Calculated properties

At the r2SCAN+rVV10 level, a neutral S atom on Si's site in clean silicon (001) surface with a 2×1 reconstruction (2.36 nm² slab cell) (remark: includes a rearrangement of the surface; its electronic state is in doubt; the reference's carrier lies at the surface, so it depends on that one's depth) shows a mean bond length of S to its host neighbors in the third layer, inter-row site of 2.35 angstrom.